DFT-PBEsol gives TaSi2 in the amorphous state (from a melt-quench simulation) (remark: a learned potential made the glass) a ρ of 8.57 g/cm³ and a volume change from the P6222 crystal with as many atoms (uncertain by 0.5 points or more) of 7 %.
DFT-r2SCAN predicts that H at an interstitial site adjacent to H at an interstitial site (H_i–H_i) in zinc-blende SiGe (an ordered alloy, charge 0, C2v symmetry, local vibrational mode: the 2nd highest of 4, mainly a rattling of the whole H2 molecule) has a modal KE fraction on the other defect H of 0.55, a KE(H)/KE(mode) for one of the defect's two H atoms of 0.42 and an angle of the mode eigenvector to a ⟨111⟩ axis at the second of the defect's two hydrogen atoms of 18 °.
r2SCAN-D4/SMD//B3LYP-D4 with no outer waters gives [Fe(H2O)6]³⁺(aq) + CHO2⁻(aq) ⇌ [Fe(CH2O2)(OH)(H2O)4]²⁺(aq) + H2O (ligand, in any protonation state: formate) (remark: the same calculation in ωB97M-V/SMD missed its lab check; the method's mean absolute error on like measurements is 8.8 log units) a log10 of the stability constant at 25 °C of 14.2.
transition-state theory with Eckart tunneling on ωB97M-V//ωB97X-D3(BJ) gives the gas-phase reaction Al(CH3CH(CH3)O)(CH3)2 + Si(NH2)(OSiH3)3 → Al(CH3)2(NH2) + Si(OSiH3)3(OCH(CH3)2) (second reactant: a molecular model of an amino group on oxide; surface modeled: silicon oxynitride) (remark: not checked against measurements; overstated, as the saddle lies below the reactants) a log10 of the per-collision reaction probability at 100 °C in the high-pressure limit of -0.6, a log10 of the per-collision reaction probability at 200 °C in the high-pressure limit of -0.8, a log10 of the per-collision reaction probability at 300 °C in the high-pressure limit of -1.5 and a log10 of the per-collision reaction probability at 400 °C in the high-pressure limit of -2.6.
HSE06 on r2SCAN geometries gives an O atom (bonded to 4 In; 3.51 Å from the defect) at an O vacancy (charge 0; the missing O was bonded to 1 In, 2 Ga and 1 Zn; nearest metals In at 1.7 Å, Ga at 2.0 Å, Zn at 2.1 Å, Ga at 2.2 Å and In at 3.7 Å) in amorphous 3:1:2 indium-gallium-zinc oxide (remark: such values missed their lab check; a learned potential made the glass; it may ionize in a larger cell) a ¹⁷O NMR quadrupolar coupling parameter C_Q of -2.95 MHz.
RPBE//rev-vdW-DF2 gives the surface reaction Al(N(CH3)2)2Cl(ads) → Al(N(CH3)2)Cl(ads) + N(CH3)2(ads) on Al3Ta(110) with Al termination (remark: this method puts whole depositions too far uphill) a reaction energy at infinite separation of the adsorbed species of 0.19 eV.
transition-state theory on optB88-vdW//r2SCAN+rVV10 gives bis(ethylcyclopentadienyl)ruthenium adsorbed on a full inhibitor layer of butylphosphonic acid (bound by BuPO3H2 + OH* → PC4H10O3* + H2O; 5.6 per nm²), less one molecule per cell, on Cu2O(100) model of the Cu native oxide, with 5.6 bridging OH sites per nm² (in-plane cell area 1.43 nm², pressure of the gas 10 Pa) (remark: not checked against measurements; the reference layer relaxed to a lower form; with estimated vibrations) a lg θ_eq for molecular adsorption at 250 °C, with no reactions considered of -5.7.
rev-vdW-DF2 predicts that the dissociation of adsorbed Al(N(CH3)2)Cl into adsorbed Al(N(CH3)2) and adsorbed Cl on the Al-terminated Al3Ti(110) surface (remark: this method puts whole depositions too far uphill) has a reaction energy at infinite separation of the adsorbed species of 0.89 eV.
DFT-r2SCAN gives the P21/c polymorph of ZrO2 with an overall cation-site Sr occupancy of 6.25%, a compensating O-site vacancy fraction of 3.12% and the dopants ordered to fill contiguous cation planes one at a time, perpendicular to the polar polymorph's c axis (Zr30Sr2O62 supercell, cell shape and volume relaxed to zero stress) (remark: not checked against measurements) a mean optical dielectric constant of 4.73.
r2SCAN + Boltzmann transport with a constant relaxation time gives Ni3Sn4 (#12) (r²SCAN geometry, b < c < a setting) (remark: this method missed its lab check on Hall coefficients for a constant mean free path; so anisotropic that a polycrystal's value can lie far from the mean) an orientationally averaged weak-field ordinary Hall coefficient at 295 K of 3.04 ×10⁻¹⁰ m³/C.
DFT-r2SCAN gives K3Au5Tl (#74) (relaxed using the r2SCAN functional, a the shortest axis and b the longest) an average Fermi velocity of 5.23 ×10⁵ m/s.
ωB97X-D3(BJ) gives gaseous MeSO3H⁻ (doublet, in loosely held pieces, anion of: methanesulfonic acid) a C-H distance (min.) of 1.084 Å, a C–S separation of 4.238 Å, a S-O distance (min.) of 1.478 Å and an O-H distance (min.) of 0.968 Å.
LAK on r2SCAN geometries gives Ge-site-doped SiGe (F-43m) with 3.7×10²⁰ Al atoms per cm³ (1.56% of that sublattice) (ordered alloy phase, periodic dopants in the neutral charge state, undoped r2SCAN lattice vectors, spin-orbit effects omitted) (remark: not checked against measurements) a no. of itinerant holes per dopant atom of 1.
rev-vdW-DF2 gives the surface reaction Ta(HF)NF3* → TaNF3* + HF* on the N termination of ε-phase TaN(10-11) (remark: this method missed its lab check; freeing the products takes more than this barrier; only an estimate, as no saddle converged; a reactant or product has no intact minimum; further bonds break past the saddle) a reaction barrier measured from the adsorbed reactant of 0.01 eV.
ωB97M-V//ωB97X-D3(BJ) predicts that F atom loss from gas-phase TaF4(NH2)⁻ to give TaF3(NH2)⁻ (remark: not checked against measurements) has an energy change on dissociation at 0 K of 5.55 eV.
DD-PBE0 predicts that the O-site Cl dopant in amorphous InGaZnO (In/Ga/Zn = 1/3/2) (O site, first coordination shell in the undefected structure: 2 Ga (1.82, 1.88 Å) + 1 Zn (1.94 Å)) (remark: a learned potential made the glass; not checked against measurements; one site in one model) has a reaction energy for filling the oxygen vacancy with ½Cl2 (charge state 0 → +1, Fermi level at the CBM, negative if favorable) of -0.82 eV and a reaction energy for filling the oxygen vacancy with ½Cl2 (charge state +2 → +1, Fermi level at the CBM, negative if favorable) of -3.16 eV.
rev-vdW-DF2 predicts that NH3 on Pt(111) with one fcc-hollow O per four surface Pt atoms in a (2×2) arrangement (not dissociated, surface concentration 0.94E14 cm-2) (remark: not checked against measurements) has an adsorption energy (negative if bound) of -1.25 eV.
rev-vdW-DF2 predicts that the reaction Al(CH3CH(CH2)CH3)F2* → AlF2* + CH3CH(CH2)CH3* on Al/Rh-terminated RhAl(110) (remark: this method puts whole depositions too far uphill) has a reaction energy at infinite separation of the adsorbed species of 0.07 eV.
HSE06 ΔSCF on r2SCAN geometries gives an In atom (neighbours O at 2.10, 2.11, 2.12, 2.14, 2.15 and 2.51 Å; nearest metal Zn at 3.09 Å; 3.1 Å from the defect) at interstitial H (charge +1; as a hydroxyl; nearest metals In at 2.5 Å, In at 2.7 Å, Ga at 2.7 Å, Ga at 2.9 Å and In at 3.1 Å) in InGaZnO4 (amorphous) (remark: not checked against measurements; a learned potential made the glass; without the cell's charged background, about 0.2 eV higher per unit of positive charge) a core-electron binding energy shift ΔCEBE of In 3d from the In mean in the defect-free film of 0.04 eV.
PBE0-D3(BJ) gives the gas-phase reaction GeCl4(py) → GeCl4 + pyridine (py: pyridine) a R(Ge-N_LG) in the reactant, LG = leaving group of 2.376 Å, a total Mayer-Wiberg bond order to the leaving ligand of 0.28, an inverse compliance constant of the breaking bond of 8 N/m, a sum of Bader atomic charges over the leaving ligand in the reactant of 0.11 e and an electronic dissociation energy to unrelaxed fragments of 85 kJ/mol.
HSE06-D3(BJ)//r2SCAN+rVV10 gives the etch step (*N)2(*NCl)GaCl → the surface without it + GaCl(g) (GaCl leaving; once the site has reacted with 1 Cl2) on bare GaN(10-10) (0.99 nm² cell) (remark: not checked against measurements; a spin crossing wasn't calculated; it's only for a move to another site; the product is barely a minimum; the saddle may be that of another motion) a reverse barrier from the adsorbed products of 0.02 eV.
r2SCAN-D4//ωB97X-D3(BJ) gives the gas-phase dissociative ionization e⁻ + GeH3(NEt2) → GeH3⁺ + NEt2 + 2 e⁻ (remark: not checked against measurements) a thermochemical threshold E_th(0 K) of 10.81 eV.
DFT-r2SCAN predicts that zb-ZnO:Mg with Mg on 58.3% of cation sites (zero external stress, random alloy modelled by one Mg28Zn20O48 SQS) (remark: the same calculation in HSE06 missed its lab check) has a calculated E_gap (counting any defect levels) of 2.62 eV.
LAK on r2SCAN geometries gives an O atom (bonded to 1 In and 3 Zn; to 4 Zn without the defect; 2.57 Å from the defect) at an O vacancy (charge +2; the missing O was bonded to 1 In and 3 Zn; nearest metals Zn at 1.7 Å, In at 2.0 Å, Zn at 2.6 Å, Zn at 3.1 Å and Zn at 3.2 Å) in indium zinc oxide (amorphous, 1 In per 3 Zn) (remark: such values missed their lab check; a learned potential made the glass; the sign means little, as η is near 1) a ¹⁷O NMR quadrupolar coupling parameter C_Q of 2.54 MHz.